Pb2ScBiSn2O9 [Cmmm]
functional: r²SCAN
remark: doubtful
orientationally averaged effective hole mass (harmonic average): 1.470 m₀

MgSiSbAs [I2₁2₁2₁]
functional: r²SCAN
orientationally averaged effective hole mass (harmonic average): 0.214 m₀

C₁₂H₄N₂Se₂ [P1̄]
functional: HSE06+D3(BJ)
remark: doubtful
orientationally averaged effective hole mass (harmonic average): 2.829 m₀

LiTiIrSi [F4̄3m]
functional: PBEsol
orientationally averaged effective hole mass (harmonic average): 0.827 m₀
G_Hill: 100.5 GPa
polycrystalline Young's modulus (Hill): 255.1 GPa
second-order elastic constant C11: 264.3 GPa
second-order elastic constant C12: 145.2 GPa

C₄Br₂F₆Te [C2/c], P = 6 GPa
functional: r²SCAN+rVV10
orientationally averaged effective hole mass (harmonic average): 1.467 m₀

MgGeZn₄O₆ [P3]
functional: r²SCAN
remark: doubtful
orientationally averaged effective hole mass (harmonic average): 3.219 m₀

cubic strontium stannate, -1.5% (111) biaxial strain
functional: SG4
remark: doubtful
orientationally averaged effective hole mass (harmonic average): 0.997 m₀

SrCaSc₄O₈ [Amm2]
functional: MS-PBEl
remark: doubtful
orientationally averaged effective hole mass (harmonic average): 1.419 m₀

SrGe₂I₆ [C2/m], -1% (001) biaxial strain
functional: rev-vdW-DF2
remark: doubtful
orientationally averaged effective hole mass (harmonic average): 1.014 m₀

BaLaO6I [P312], on the lattice of BaLuO6I
functional: r²SCAN
orientationally averaged effective hole mass (harmonic average): 1.526 m₀

LiNbRuPb [F4̄3m]
functional: r²SCAN
orientationally averaged effective hole mass (harmonic average): 0.606 m₀
G_Hill: 54.47 GPa
polycrystalline Young's modulus (Hill): 145.9 GPa
second-order elastic constant C11: 207.8 GPa
second-order elastic constant C12: 123.8 GPa

hexagonal perovskite barium nickelate
functional: LDA
remark: doubtful
orientationally averaged effective hole mass (harmonic average): 2.180 m₀

C₄H₁₀Cl₂N₁₀Zn [C2/c]
functional: r²SCAN+rVV10
remark: doubtful
orientationally averaged effective hole mass (harmonic average): 7.715 m₀

bismuth sulfobromide (BiSBr) [Pnma], keeping the BiSI lattice
functional: r²SCAN+D3(BJ)
remark: doubtful
orientationally averaged effective hole mass (harmonic average): 1.976 m₀

Cs₄ZnCdSb₂H₂ [Pm], [001] axis strained by +1%, remaining dimensions unchanged
functional: r²SCAN
remark: doubtful
orientationally averaged effective hole mass (harmonic average): 0.404 m₀

Ag₂Al₂S₃Te [C2]
functional: MGGAC
remark: doubtful
orientationally averaged effective hole mass (harmonic average): 1.536 m₀